Compound & Symmetry & Case & Theory & Remark & Result \\
\hline
orthorhombic Nb$_{2}$Ba$_{2}$O$_{7}$ & No. 36 & Ba$_{i}$ & r2SCAN with HSE06 band edges & - & number of singly occupied orbitals in the +2 charge state 0.00; number of singly occupied orbitals in the +1 charge state 1; number of singly occupied orbitals in the 0 charge state 0.00 \\
orthorhombic ThSrBr$_{6}$ & No. 51 & Li$_{Sr}$ & r2SCAN+rVV10 with HSE06 band edges & further charges may be stable & luminescence band width at 300 K for capture of an electron by the defect with charge 0 0.62 eV \\
rhombohedral PtZnF$_{6}$ & No. 148 & Pt$_{Zn}$, under the most favorable growth conditions for the defect & r2SCAN with HSE06 band edges & further charges may be stable & formation energy (charge +2, Fermi level at VBM) -2.69 eV; formation energy (charge +1, Fermi level at VBM) -1.72 eV; formation energy (charge 0, Fermi level at VBM) 0.36 eV \\
(010)-oriented orthorhombic ZrCdRbF$_{7}$ surface & No. 63 & half a layer of Rb termination above F, from the bulk band edges & HSE06 & - & ionization energy 8.40 eV \\